Simulation summary

a-InGaZnO$_{4}$ cooled at a rate of 3 × 10¹² K/s, O atom (bonded to 1 In and 3 Zn; 2.80 Å from the defect) at an O vacancy holding one H (charge +1; as H on metal; the missing O was bonded to 1 In, 1 Ga and 1 Zn; nearest metals In at 1.7 Å, Ga at 2.1 Å, Zn at 2.2 Å, Zn at 2.8 Å and Ga at 3.0 Å) by HSE06 on r2SCAN geometries (remark: such values missed their lab check; a learned potential made the glass) -> C_Q (e²qQ/h) of ¹⁷O -3.14 MHz
Ga$_{2}$O$_{3}$ in the amorphous phase, O atom (bonded to 3 Ga at 1.88 to 1.91 Å), non-defective cell, melt-quench realization 2 by r2SCAN (remark: such values missed their lab check; a learned potential made the glass) -> C_Q (e²qQ/h) of ¹⁷O 4.91 MHz, electric-field-gradient (EFG) asymmetry η 0.63
amorphous mixed oxide of indium, gallium and zinc in the atomic proportions 3:1:2, O atom (bonded to 1 In, 1 Ga and 1 Zn; 3.95 Å from the defect) at an O vacancy (charge 0; the missing O was bonded to 3 In and 1 Zn; nearest metals Zn at 1.5 Å, In at 2.0 Å, In at 2.4 Å, In at 2.7 Å and In at 3.4 Å) by LAK on r2SCAN geometries (remark: such values missed their lab check; a learned potential made the glass; includes a lasting rearrangement of the glass) -> C_Q (e²qQ/h) of ¹⁷O -4.53 MHz
amorphous mixed oxide of indium, gallium and zinc in the atomic proportions 10:1:1, O atom (bonded to 4 In; 3.37 Å from the defect) at an O vacancy holding one H (charge -1; as H on metal; the missing O was bonded to 4 In; nearest metals In at 2.2 Å, In at 2.4 Å, In at 2.5 Å, In at 2.6 Å and In at 2.6 Å) by LAK on r2SCAN geometries (remark: such values missed their lab check; a learned potential made the glass; it may ionize in a larger cell; metals trap two of the electrons, and in HSE06 such forms are almost never as stable as charge +1) -> C_Q (e²qQ/h) of ¹⁷O -2.06 MHz
amorphous In-Ga-Zn oxide (In:Ga:Zn = 4:2:3), O atom (bonded to 2 In and 2 Ga; 2.43 Å from the defect) at an O vacancy holding two H (charge 0; as two H on metals; the missing O was bonded to 3 In and 1 Zn; nearest metals Zn at 2.1 Å, In at 2.2 Å, In at 2.3 Å, In at 2.5 Å and Zn at 3.1 Å) by r2SCAN (remark: such values missed their lab check; a learned potential made the glass) -> C_Q (e²qQ/h) of ¹⁷O 2.70 MHz, electric-field-gradient (EFG) asymmetry η 0.70
a-InZnO (In:Zn = 1:5), O atom (bonded to 1 In and 3 Zn; 3.10 Å from the defect) at an O vacancy holding two H (charge +2; as one H on metal and a hydroxyl; the missing O was bonded to 3 In; nearest metals In at 2.1 Å, In at 2.2 Å, In at 2.9 Å, Zn at 3.5 Å and In at 3.6 Å) by LAK on r2SCAN geometries (remark: such values missed their lab check; a learned potential made the glass) -> C_Q (e²qQ/h) of ¹⁷O 1.70 MHz
a-InGaO (In:Ga = 1:1), O atom (bonded to 2 In and 1 Ga at 1.84 to 2.19 Å), non-defective cell, melt-quench realization 1 by r2SCAN (remark: such values missed their lab check; a learned potential made the glass) -> C_Q (e²qQ/h) of ¹⁷O 3.79 MHz, electric-field-gradient (EFG) asymmetry η 0.77
amorphous mixed oxide of indium, gallium and zinc in the atomic proportions 2:1:1, O atom (bonded to 2 In and 1 Ga; 2.74 Å from the defect) at an O vacancy (charge 0; the missing O was bonded to 2 Ga and 1 Zn; nearest metals Zn at 1.5 Å, Ga at 1.6 Å, Ga at 2.3 Å, Ga at 2.5 Å and Ga at 3.4 Å) by HSE06 on r2SCAN geometries (remark: such values missed their lab check; a learned potential made the glass) -> C_Q (e²qQ/h) of ¹⁷O 3.79 MHz
amorphous mixed oxide of indium, gallium and zinc in the atomic proportions 2:2:1, O atom (bonded to 2 In and 1 Ga at 1.91 to 2.10 Å), non-defective cell, melt-quench realization 7 by r2SCAN (remark: such values missed their lab check; a learned potential made the glass) -> C_Q (e²qQ/h) of ¹⁷O 5.05 MHz, electric-field-gradient (EFG) asymmetry η 0.69
amorphous mixed oxide of indium, gallium and zinc in the atomic proportions 1:4:1, O atom (bonded to 4 Ga; to 3 Ga without the defect; 2.08 Å from the defect) at an O vacancy (charge +2; the missing O was bonded to 3 Ga; nearest metals Ga at 1.8 Å, Ga at 2.1 Å, Ga at 2.3 Å, In at 2.8 Å and Ga at 3.3 Å) by r2SCAN (remark: such values missed their lab check; a learned potential made the glass; includes a lasting rearrangement of the glass) -> C_Q (e²qQ/h) of ¹⁷O -1.64 MHz, electric-field-gradient (EFG) asymmetry η 0.74
amorphous mixed oxide of indium, gallium and zinc in the atomic proportions 1:3:6, O atom (bonded to 1 In, 1 Ga and 2 Zn; 3.17 Å from the defect) at an O vacancy holding two H (charge 0; as two H on metals; the missing O was bonded to 1 Ga and 3 Zn; nearest metals Zn at 2.0 Å, Zn at 2.1 Å, Ga at 2.6 Å, Zn at 2.8 Å and Zn at 3.3 Å) by r2SCAN (remark: such values missed their lab check; a learned potential made the glass) -> C_Q (e²qQ/h) of ¹⁷O -3.10 MHz, electric-field-gradient (EFG) asymmetry η 0.37
amorphous mixed oxide of indium, gallium and zinc in the atomic proportions 1:1:2, O atom (bonded to 3 In and 1 Zn; 2.57 Å from the defect) at interstitial H (charge -1; as H on metal; nearest metals In at 1.8 Å, In at 1.9 Å, Zn at 2.2 Å, Zn at 2.9 Å and Zn at 3.2 Å) by HSE06 on r2SCAN geometries (remark: such values missed their lab check; a learned potential made the glass; usually not the lowest form at this charge; includes a lasting rearrangement of the glass) -> C_Q (e²qQ/h) of ¹⁷O -2.10 MHz